| compound | symmetry | functional | mean atomic volume [A^3/atom] |
|---|---|---|---|
| CuHg2AlS4 | I-4 | r²SCAN | 21.8 |